Calculated properties

Within MACE-MPA-0 (machine-learned potential), NiVNaAs2 (I-4m2, No. 119) is found to have a bulk modulus of 33 GPa.
Within HSE06, CuHg2AlSeS3 (Cm) is found to have a mean electron mass of 0.14 m_e.
PbCO2Cl (C2/m, No. 12) was studied in PBEsol (remark: without LO-TO splitting), where its top optical phonon equals 1626 cm-1.
Within PBEsol+SOC, NbVO4 (Cmm2, No. 35) is found to have a net moment of 0.3 μB/atom.
Within HSE06, CuScSiTe4 (I-4) is found to have a calculated smallest direct gap of 1.967 eV and a hole mass (harmonic mean over directions) of 1.151 m_e.
Within r2SCAN, SnIrTe4 (C2/m, No. 12) (uniaxially strained by +4.5% along [001]) is found to have a calculated band gap of 0.0 eV.
Within mTASK, KNbSe3 (R-3) is found to have a calculated band gap of 1.6 eV.
Within RS-DDH, IrLiRb2I6 (P-3m1, No. 164) (pressure: 4 GPa) is found to have a calculated smallest direct gap of 2.783 eV.
Within B1WC, InCsBr2 (R-3m, No. 166) (+0.75% equibiaxial strain in (0001)) is found to have a volume of 41 Å³/atom.
Within DD-RSH-CAM, SrZn2Cl5F (Cm) is found to have a calculated band gap of 8.2 eV.
Within r2SCAN, lanthanum fluorosulfide (R-3m, No. 166) is found to have an energy relative to the P4/nmm structure of 105.8 meV/atom.
Within PBEsol, Mo6W3Nb (Amm2, No. 38) (remark: doubtful: it relaxed to a cell whose proportions differ from the given one's by over 8%) is found to have a bulk modulus of 284 GPa.
Within PBEsol, Pt2B (P6_3/mmc, No. 194) is found to have an energy of formation of -0.2 eV/atom.
Ga2InSc3N6 (P3m1, No. 156) (in the Sc3InAl2N6 lattice) was studied in HSE06, where its calculated band gap equals 1.6 eV.
Within HSE06, PbAlHf4 (I422, No. 97) is found to have a bulk modulus of 119 GPa.
SrBaAsI (R3m, No. 160) ((11-20)-plane biaxial strain: +1.6%, cell clamped out of plane) was studied in r2SCAN, where its energy relative to the unstrained cell equals 3.822 meV/atom and its mean in-plane stress, positive in tension equals 0.942 GPa.
Within LDA, VWN (P31m) is found to have a density of states within about 0.2 eV of the Fermi level of 0.739 states/eV per atom.
Bi4Sb2Se3 (P-3m1, No. 164) was studied in r2SCAN+D3(BJ), where its hole mass (harmonic mean over directions) equals 0.164 m_e.
zinc-blende GaSb (F-43m) (at 3 GPa) was studied in PET-OMAD-S (machine-learned potential), where its longitudinal speed of sound in a polycrystal equals 4.064 km/s, its transverse speed of sound in a polycrystal equals 2.107 km/s and its elastic Debye temperature equals 234.1 K. As measured, GaSb (F-43m) at ambient pressure has a longitudinal speed of sound of 4.3 km/s, a transverse speed of sound of 2.52 km/s and a Debye temperature of 265 K (bulk value).
Within PBEsol, AgCs2As (Cmcm, No. 63) (remark: doubtful) is found to have a mean electronic relative permittivity of 7.362 and a long-wavelength refractive index (mean over directions) of 2.713.
Within PBEsol, CuAg2Fe (P4/mmm, No. 123) is found to have a net moment of 0.7 μB/atom.
Within r2SCAN, ZnScAsO (P4/nmm, No. 129) is found to have a density of 5.388 g/cm³, a mean distance to the nearest neighbour of 2.317 Å, a lattice constant a of 3.786 Å, a lattice constant c of 8.653 Å and a mean distance from the Sc site to its 4 nearest neighbours of 2.115 Å.
Within PET-OMat-S (machine-learned potential), AlGa2CdLa (I-4m2, No. 119) is found to have a shear modulus (Hill average) of 32.79 GPa, a Young's modulus (Hill average) of 84.16 GPa, an elastic constant C11 of 102.5 GPa, an elastic constant C12 of 37.43 GPa, an elastic constant C13 of 50.65 GPa and an elastic constant C33 of 101.3 GPa.
GaTi2N (R-3m, No. 166) was studied in r2SCAN+D3(BJ)-ATM, where its energy of formation equals -1.3 eV/atom.
MoNb (C2/m, No. 12) was studied in r2SCAN, where its volume equals 17 Å³/atom.
MoSi2-type Au2Al (I4/mmm, No. 139) was studied in r2SCAN+SOC, where its volume equals 16 Å³/atom.
Within r2SCAN, Sn4CuPd2 (R-3m, No. 166) (-1.6% equibiaxial strain in (10-10)) is found to have a strain normal to the (10-10) plane of 1.980 %.
Within PBEsol, GeSnTeSe (Cm, No. 8) (remark: doubtful: the gap is so narrow that the bands may be inverted) is found to have a mean electron mass of 0.16 m_e.
Cd2ZnMgTe4 (Cm, No. 8) was studied in r2SCAN, where its mean electron mass equals 0.12 m_e.
AlCuCoNb (F-43m, No. 216) was studied in r2SCAN, where its calculated smallest direct gap equals 0.720 eV.
La6As2SbBi3 (C2/m, No. 12) was studied in r2SCAN, where its lowest optical phonon at the zone centre (negative if imaginary) equals 46.86 cm⁻¹.
AgCu7 (Fm-3m, No. 225) was studied in rev-vdW-DF2, where its energy of formation equals 0.1 eV/atom.